{"compound": "chromium antimony triselenide (CrSbSe3)", "space_group": "Pnma", "method": "r2SCAN+rVV10", "magnetic moment on the chromium atom [μB]": 2.91, "magnetic moment on the antimony atom [μB]": 0.03}
{"compound": "MgAuO2", "space_group": "P-1", "method": "DFT-r2SCAN", "electron density-of-states effective mass [m_0]": 1.6, "electron effective density of states (Nc) at 300 K [cm^-3]": 5e+19, "energy difference between the first and second conduction bands [eV]": 2.27, "hole eff. mass [m_0]": 0.64, "hole density-of-states effective mass [m_0]": 0.96, "effective density of states for holes at T = 300 K [cm^-3]": 2.4e+19}
{"compound": "C18H6Mg3O12", "space_group": "R-3", "method": "r2SCAN+rVV10", "ΔH_f [eV/atom]": -0.94}
{"compound": "SrMgIn intermetallic", "space_group": "P4/nmm", "method": "DFT-r2SCAN", "reflectance at a wavelength of 450 nm [%]": 47, "reflectance at a wavelength of 550 nm [%]": 64, "reflectance at a wavelength of 633 nm [%]": 65, "reflectance at a wavelength of 650 nm [%]": 64}
{"compound": "K8CaPo6", "space_group": "I-42m", "method": "r2SCAN+rVV10", "nearest-neighbour Po–Po distance [angstrom]": 3.19, "closest Ca–Po contact distance [angstrom]": 3.20, "nearest-neighbour K–K distance [angstrom]": 3.59}
{"compound": "Ba6Pt3Bi", "space_group": "P21/m", "method": "DFT-r2SCAN", "electronic DOS at the Fermi energy [per eV per atom]": 0.49}
{"compound": "CrFe3Al2 intermetallic", "space_group": "Cmmm", "method": "DFT-r2SCAN", "bulk modulus [GPa]": 138}
{"compound": "lanthanum magnesium germanide (LaMgGe)", "space_group": "P4/nmm", "method": "DFT-r2SCAN", "mean Bader atomic volume of lanthanum [Å³]": 27.5, "mean Bader atomic volume of magnesium [Å³]": 7.2, "mean Bader atomic volume of germanium [Å³]": 39.9}